DFT results

According to PBEsol, YInV2O8 (I-4) (remark: doubtful) has an electron effective mass of 2.04 m_e. According to HSE06, Rb3NbSe3Te (R3m, rhombohedral) has an electron effective mass of 1.12 m_e. At the r²SCAN level, CuAg2C3N3SeS2 (Cm, monoclinic) shows an electron effective mass of 0.54 m_e. According to r²SCAN, Sr2CaMgO4 (I-4m2, tetragonal) has an electron effective mass of 0.36 m_e. According to HLE17, BaPdH6 (R-3m, rhombohedral) has an electron effective mass of 0.48 m_e. According to LDA, In2GaAl2N5 (I-4m2) has an electron effective mass of 0.16 m_e. According to PBEsol, MgAg2GeS4 (I-4, tetragonal) has an electron effective mass of 0.18 m_e. According to mTASK, Ag2CdSiS4 (Pmn21, orthorhombic) has an electron effective mass of 0.28 m_e. At the PBEsol level, NaSr2O6I (R-3, rhombohedral) shows an electron effective mass of 0.58 m_e. At the HSE06 level, In3Al3As5Sb (Cm) shows an electron effective mass of 0.08 m_e. According to optB88-vdW, GeSc2S4 (R3m) (remark: doubtful: the gap is so narrow that the bands may be inverted) has an electron effective mass of 0.75 m_e. According to r²SCAN, KAlS2 (C2) has an electron effective mass of 0.39 m_e. At the TM level, ZnB2GeO6 (R-3) shows an electron effective mass of 0.56 m_e. At the GLLB-SC level, Ba2Hf3S8 (C2/m, monoclinic) (remark: doubtful) shows an electron effective mass of 0.76 m_e. At the PBEsol level, ordered Rb0.5Li0.5GaS2 (I-4, tetragonal) shows an electron effective mass of 0.34 m_e. According to HSE06, NaLiZnSeS (Cm, monoclinic) has an electron effective mass of 0.20 m_e.